CaFe6Ge6 (No. 71) / r2SCAN / plasma frequency: 1.76 eV / rms Fermi velocity: 2.78 ×10⁵ m/s / resistivity times mean free path: 45.9 ×10⁻¹⁶ Ω m² / lowest plasma frequency: 1.62 eV / highest plasma frequency: 1.88 eV / resistivity times mean free path along best axis: 43.3 ×10⁻¹⁶ Ω m²
Zr4PdAl (No. 97) / r2SCAN / plasma frequency: 2.46 eV / rms Fermi velocity: 2.04 ×10⁵ m/s / resistivity times mean free path: 19.5 ×10⁻¹⁶ Ω m² / lowest plasma frequency: 2.03 eV / highest plasma frequency: 3.14 eV / resistivity times mean free path along best axis: 13.9 ×10⁻¹⁶ Ω m²
La3AgO (Pnma) / r2SCAN+rVV10 / plasma frequency: 2.00 eV / rms Fermi velocity: 2.47 ×10⁵ m/s / resistivity times mean free path: 32.1 ×10⁻¹⁶ Ω m² / lowest plasma frequency: 1.83 eV / highest plasma frequency: 2.17 eV / resistivity times mean free path along best axis: 28.0 ×10⁻¹⁶ Ω m²
BaPdAuAl2 (No. 129) / r2SCAN / plasma frequency: 4.29 eV / rms Fermi velocity: 5.82 ×10⁵ m/s / resistivity times mean free path: 16.3 ×10⁻¹⁶ Ω m² / lowest plasma frequency: 2.93 eV / highest plasma frequency: 4.83 eV / resistivity times mean free path along best axis: 12.9 ×10⁻¹⁶ Ω m²
FeNi2Pd5 (Pbam) / r2SCAN / plasma frequency: 4.83 eV / rms Fermi velocity: 4.49 ×10⁵ m/s / resistivity times mean free path: 13.0 ×10⁻¹⁶ Ω m² / lowest plasma frequency: 4.40 eV / highest plasma frequency: 5.37 eV / resistivity times mean free path along best axis: 9.55 ×10⁻¹⁶ Ω m²
NbVPd2 (No. 123) / r2SCAN / plasma frequency: 4.12 eV / rms Fermi velocity: 3.65 ×10⁵ m/s / resistivity times mean free path: 12.2 ×10⁻¹⁶ Ω m² / lowest plasma frequency: 3.49 eV / highest plasma frequency: 4.40 eV / resistivity times mean free path along best axis: 11.2 ×10⁻¹⁶ Ω m²
Nd4Rh4Ge3 (No. 15) / r2SCAN / plasma frequency: 1.85 eV / rms Fermi velocity: 2.54 ×10⁵ m/s / resistivity times mean free path: 39.1 ×10⁻¹⁶ Ω m² / lowest plasma frequency: 1.70 eV / highest plasma frequency: 2.02 eV / resistivity times mean free path along best axis: 33.3 ×10⁻¹⁶ Ω m²
Mo4Al3 (I4/mmm) / r2SCAN / plasma frequency: 3.34 eV / rms Fermi velocity: 3.66 ×10⁵ m/s / resistivity times mean free path: 20.2 ×10⁻¹⁶ Ω m² / lowest plasma frequency: 1.98 eV / highest plasma frequency: 3.85 eV / resistivity times mean free path along best axis: 15.6 ×10⁻¹⁶ Ω m²
SrPt2ZnAl (I-4m2) / r2SCAN / plasma frequency: 5.56 eV / rms Fermi velocity: 7.79 ×10⁵ m/s / resistivity times mean free path: 13.4 ×10⁻¹⁶ Ω m² / lowest plasma frequency: 5.38 eV / highest plasma frequency: 5.64 eV / resistivity times mean free path along best axis: 12.5 ×10⁻¹⁶ Ω m²
Ca5Mg2Zn2Ga (No. 127) / r2SCAN / plasma frequency: 3.55 eV / rms Fermi velocity: 4.44 ×10⁵ m/s / resistivity times mean free path: 20.2 ×10⁻¹⁶ Ω m² / lowest plasma frequency: 3.12 eV / highest plasma frequency: 4.29 eV / resistivity times mean free path along best axis: 14.8 ×10⁻¹⁶ Ω m²
La2Mg15Al2 (No. 166) / r2SCAN / plasma frequency: 2.84 eV / rms Fermi velocity: 5.11 ×10⁵ m/s / resistivity times mean free path: 33.0 ×10⁻¹⁶ Ω m² / lowest plasma frequency: 2.79 eV / highest plasma frequency: 2.95 eV / resistivity times mean free path along best axis: 30.0 ×10⁻¹⁶ Ω m²
Ba2Au3InBi4 (No. 115) / r2SCAN+rVV10 / plasma frequency: 4.18 eV / rms Fermi velocity: 8.40 ×10⁵ m/s / resistivity times mean free path: 24.8 ×10⁻¹⁶ Ω m² / lowest plasma frequency: 1.20 eV / highest plasma frequency: 5.05 eV / resistivity times mean free path along best axis: 17.2 ×10⁻¹⁶ Ω m²
Ni8Si2B (No. 12) / r2SCAN / plasma frequency: 3.37 eV / rms Fermi velocity: 2.69 ×10⁵ m/s / resistivity times mean free path: 12.8 ×10⁻¹⁶ Ω m² / lowest plasma frequency: 2.74 eV / highest plasma frequency: 4.04 eV / resistivity times mean free path along best axis: 9.15 ×10⁻¹⁶ Ω m²
SrCoSb2 (No. 11) / r2SCAN+rVV10 / plasma frequency: 2.30 eV / rms Fermi velocity: 3.83 ×10⁵ m/s / resistivity times mean free path: 39.1 ×10⁻¹⁶ Ω m² / lowest plasma frequency: 1.06 eV / highest plasma frequency: 3.55 eV / resistivity times mean free path along best axis: 17.2 ×10⁻¹⁶ Ω m²
Mg2Sb (P4/nmm) / r2SCAN / plasma frequency: 5.37 eV / rms Fermi velocity: 8.47 ×10⁵ m/s / resistivity times mean free path: 15.4 ×10⁻¹⁶ Ω m² / lowest plasma frequency: 3.87 eV / highest plasma frequency: 5.98 eV / resistivity times mean free path along best axis: 12.9 ×10⁻¹⁶ Ω m²
Sr2Au7Ge (No. 115) / r2SCAN / plasma frequency: 4.22 eV / rms Fermi velocity: 7.20 ×10⁵ m/s / resistivity times mean free path: 21.0 ×10⁻¹⁶ Ω m² / lowest plasma frequency: 3.20 eV / highest plasma frequency: 4.64 eV / resistivity times mean free path along best axis: 17.4 ×10⁻¹⁶ Ω m²